Task: estimate the r²SCAN+rVV10 result for the Wulff shape of tetragonal (P42/nmc) ZrO2 (indexed on the primitive cell, bare, built from the faces (001), (100), (101), (110), (112)) (remark: not checked against measurements).
Answer: area share of the (101) faces 78 %, area share of the (001) faces 8 %, area share of the (110) faces 5 %, area share of the (100) faces 8 % and area share of the (112) faces 0.0 %